compound	space group	system	functional	result
RhPO₄	Cmcm	start: r²SCAN	GW (G0W0@r²SCAN)	calculated band gap 2.74 eV
Th₂BiLa₂O₃NTe	Pmm2	temperature: 300	r²SCAN	lattice thermal conductivity along c at 300 K by the Boltzmann equation in r2SCAN 1.98 W/(m K)